First-principles data

Calculations on solid C15H30N3S6Sb (SMILES CCN(CC)C(=S)[S][Sb]([S]C(=S)N(CC)CC)[S]C(=S)N(CC)CC) (crystalline molecular solid, P21/c, 4 formula units per primitive unit cell, crystallographic disorder removed in the model) with rev-vdW-DF2 (remark: this method missed its lab check on differences between like compounds; this functional's sublimation energies depend on the pseudopotentials) yield an enthalpy of sublimation at 298 K of 203.5 kJ mol⁻¹. Calculations on solid Ba(C11H21N2)2 (C11H21N2 has SMILES CC(=CC(C)=NC(C)C)[N-]C(C)C) (hypothetical C2/c molecular crystal with 2 formula units in the primitive cell, packing taken from the Sr analog) with PBE0-D4//rev-vdW-DF2 (remark: the same calculation in rev-vdW-DF2 missed its lab check on differences between like compounds) yield an enthalpy of sublimation at 298 K of 122.0 kJ mol⁻¹. Calculations on the sublimation Ag2(C10H19N2)2(s) → Ag2(C10H19N2)2(g) (C10H19N2 has SMILES CC(C)(C)N=C1CCC(C)(C)[N-]1) (molecular crystal, SG P21/c, 2 f.u./primitive cell) with rev-vdW-DF2 (remark: this method missed its lab check on differences between like compounds; this functional's sublimation energies depend on the pseudopotentials) yield an enthalpy of sublimation at 298 K of 157.3 kJ mol⁻¹. With r2SCAN-D4//rev-vdW-DF2, we obtain for solid Bi(iPr)3 (molecular crystal, space group Pc, 2 formula units per primitive cell) (remark: the same calculation in rev-vdW-DF2 missed its lab check on differences between like compounds) an enthalpy of sublimation at 298 K of 72.1 kJ mol⁻¹. With PBE0-D4//rev-vdW-DF2, we obtain for the sublimation Al2(C7H17N2O)2(Me)4(s) → Al2(C7H17N2O)2(Me)4(g) (C7H17N2O has SMILES CN(C)CC([O-])CN(C)C) (molecular crystal, P-1 symmetry, 1 formula unit per primitive cell, putative structure isotypic with the In analogue, ordered stand-in for a disordered structure) (remark: the same calculation in rev-vdW-DF2 missed its lab check on differences between like compounds) an enthalpy of sublimation at 298 K of 100.0 kJ mol⁻¹.